| Crystal | Symmetry | System | Theory | Remark | Result |
|---|---|---|---|---|---|
| monoclinic HfO2 | P21/c | Be on Hf's site, net spin 1 μB at charge -1 and 0 μB at charge -2 | HISS | it has rearranged away from the named sites; one charge is never the lowest (negative U); the host also self-traps holes; such values missed their lab check | vertical emission energy for radiative capture of a hole by the defect in charge state -2 0.12 eV; vertical photoionisation energy for hole release from charge state -1 3.02 eV |
| beta-silicon nitride | - | Sb_N, on the N site with 3 Si neighbours at a mean 1.74 Å, net spin 1 μB at charge -3 and 0 μB at charge -4 | DD-r2SCAN | it has rearranged away from the named sites; one charge is never the lowest (negative U); an unsure charge correction; such values missed their lab check | photon energy of vertical emission on electron capture at charge -3, if radiative 0.27 eV; vertical photoionization energy for electron emission from charge state -4 2.11 eV; vertical emission energy for radiative capture of a hole by the defect in charge state -4 4.84 eV; vertical photoionisation energy for hole release from charge state -3 6.68 eV |
| 4H-SiC | P63mc | Cd on Si's site, on the hexagonal site of Si, net spin 3 μB at charge +1 and 2 μB at charge 0 | DD-r2SCAN | such values missed their lab check | photon energy of vertical emission on electron capture at charge +1, if radiative 2.56 eV; vertical photoionization energy for electron emission from charge state 0 3.13 eV; vertical emission energy for radiative capture of a hole by the defect in charge state 0 0.37 eV; vertical photoionisation energy for hole release from charge state +1 0.94 eV |
| alpha-quartz silica | #154 | Fe_i, net spin 4 μB at charge 0 and 3 μB at charge -1 | HSE | such energies were too low in their lab check | photon energy of vertical emission on electron capture at charge 0, if radiative 0.07 eV; vertical photoionization energy for electron emission from charge state -1 2.71 eV; vertical emission energy for radiative capture of a hole by the defect in charge state -1 5.11 eV; vertical photoionisation energy for hole release from charge state 0 7.75 eV |